Computed values

DFT-r2SCAN predicts that a neutral vacant La site (VLa) in Mg4LaCu [P-62m] (54 atoms per supercell) has a D(E) averaged from about 0.4 eV below to about 0.4 eV above EF of 0.614 states/eV per atom. DFT-r2SCAN gives neutral antisite Sn on the Ge sublattice (SnGe) (site 2 of 2) in ordered Sn0.5Ge0.2Si0.3 [Imm2] (30 atoms per supercell) a D(E) averaged from about 0.4 eV below to about 0.4 eV above EF of 0.090 states/eV per atom. SevenNet-0 (machine-learned potential) predicts that Sc8As3PSe4 [R-3m] has an elastic stiffness c44 of 37.69 GPa, a maximum phonon frequency at Γ (simulation cell) of 258.8 cm-1, an E_mix (ref. Sc2AsSe and Sc2PSe, both R-3m) of -0.755 meV/atom, a Poisson's ratio (Voigt–Reuss–Hill average) of 0.313, a longitudinal sound velocity vl (polycrystalline) of 5.032 km/s and a vt (polycrystal) of 2.623 km/s. DFT-r2SCAN predicts that Te on the As site (TeAs) (site 1 of 3) in In5Al3P5As3 [P3m1] (site fraction 1/9) has a theoretical largest energy gap near the Fermi level of 0.938 eV and a theoretical gap between the highest occupied and lowest unoccupied levels of 0.000 eV. WC gives the (001) surface of CaIr4Si2 [P42/mnm] (9.6 Å film) (remark: doubtful: it includes the strain energy of another functional's geometry) a surface energy σ of 2.3 J/m^2. mBEEF predicts that Ba2Mg2SiGe [Pmc21] has a hole conductivity effective mass (directional harmonic mean) of 0.240 m_0 and an E_mix (ref. BaMgSi and BaMgGe, both Pnma) of 0.613 meV/atom. optB88-vdW gives Pt substituting for Pd (next to 8 Au and 4 Pd) in Pd3Au4Bi [I4/mmm] (1 in 15) a D(E) averaged from about 0.4 eV below to about 0.4 eV above EF of 0.469 states/eV per atom. DFT-HSE06 predicts that a slab model of the (001) surface of Ir2In5 (~11 Å thick, outermost In replaced by Zn) has a work function of 4.3 eV. DFT-HSE06 gives a neutral Zn vacancy in Mg3ZnGa4 [P-1] (32-atom cell, from the pure elements) (remark: doubtful: it includes the strain energy of another functional's geometry) a defect formation energy of 0.3 eV. optB88-vdW gives the (100) face of CaY2As2 [P4/mbm] (7.8 Å thick film) (remark: doubtful) a work function of 3.0 eV. r²SCAN+SOC predicts that a neutral Ge-on-Rh antisite in BaCaRh2Ge2 [P4mm] (24-atom cell) has a D(E) averaged from about 0.4 eV below to about 0.4 eV above EF of 0.557 states/eV per atom. DFT-r2SCAN gives Ni6Zn2C [Fm-3m] a volume of 10 Å3/atom. N12 gives Cl on the Se site (ClSe) (site 3 of 7) in InGa7TeSe7 [P3m1] (site fraction 1/21) (remark: doubtful: it includes the strain energy of another functional's geometry) an energy of substitution of 0.9 eV. rev-vdW-DF2 gives HfZrTi2Sn2S12 [P1] a mean Zr–neighbor distance (6 nearest neighbors) of 2.564 Å. DFT-PBEsol gives the (010) face of LaTaN2O [P21/m] (5.8 Å thick film) an ionisation energy of 4.2 eV. SevenNet-0 (machine-learned potential) predicts that a neutral Ni vacancy in WPt6Ni [P4/mmm] (32-atom cell, from the pure elements) has a defect formation energy of 0.6 eV. DFT-r2SCAN gives W on the In site (WIn) in thortveitite-type In2Ge2O7 (site fraction 1/6) (remark: doubtful: differences from other cells or methods may come from unequal k-meshes, smearings or other settings) a maximum local spin moment of 1.548 Bohr magnetons. SOGGA gives TiSiC2 [P-4m2] a Hill shear modulus of 53.05 GPa, an isotropic Young's modulus in the Voigt–Reuss–Hill (VRH) scheme of 145.8 GPa, an elastic stiffness c11 of 360.4 GPa and an elastic stiffness c12 of 70.09 GPa. HSE06+D3 gives a sheet of In2Sb4Te9 [Cm] (2 layers) (remark: doubtful) an ionisation energy of 5.3 eV. HSEsol gives the (100) surface of ScNbPt2Sn2 [Pmn21] (4.4 Å film) a theoretical smallest valence-to-conduction band gap at the same k-point of 0.420 eV. DFT-r2SCAN gives neutral antisite Pt on the Al sublattice (PtAl) in Pt5AlSi [P4/mmm] (28 atoms per supercell) an average outward relaxation of the first-neighbor shell around the defect of 0.021 Å and a maximum host-atom displacement of 0.101 Å. DFT-r2SCAN predicts that a neutral interstitial B atom (B_i) in Ag4Al3 [P1] (28 atoms per supercell) has a D(E) averaged from about 0.4 eV below to about 0.4 eV above EF of 0.270 states/eV per atom. DFT-r2SCAN predicts that BaMgAu2Zn2 [P-3m1] has a unit cell dimension a of 4.525 Å, a length of lattice vector c of 7.611 Å, a mass density of 8.443 g/cc, an average distance from each atom to its closest neighbor of 2.825 Å and a minimum interatomic distance of 2.613 Å. OFR2 gives Ti on the Zr site (TiZr) in ScZrPd6 [P4/mmm] (site fraction 1/4) (remark: doubtful) a D(E) averaged from about 0.4 eV below to about 0.4 eV above EF of 0.392 states/eV per atom.